At the HSE06-D3(BJ)//r2SCAN+rVV10 level, the etch step (*Si)2(*SiH)SiF + HF(g) + H2O(g) → (*Si)2SiF2 + *SiH2 + H2O(g) (HF breaking the Si-Si dimer bond, with H2O as the proton's relay; biaxially strained by +2%) on Si(100)-(2×1):H with one H per dimer atom (simulation box with 1.23 nm² in-plane area) (remark: r2SCAN+rVV10 missed its lab check on barriers; a higher saddle may lie on the way; the saddle covers only part of the step) shows an activation barrier (from the adsorbed state) of 1.02 eV, a transition-state energy (relative to the separated reactants) of 0.29 eV and a reverse barrier (from the adsorbed products) of 1.93 eV.